DFT results

r2SCAN+rVV10 gives CoCp2 adsorbed on fluorinated anatase TiO2(101), with 5.2 terminal F and 5.2 bridging F per nm² (coverage 0.86 per nm², intact) (remark: a self-trapped state could be lower; the gap nearly closes, so it's sensitive to the cell and method) a shortest non-bonded adsorbate H to surface F distance of 2.24 Å, a maximum adsorption-induced Co–C bond length change of -0.108 Å and a largest-magnitude change in C-C bond length on adsorption (signed) of -0.019 Å.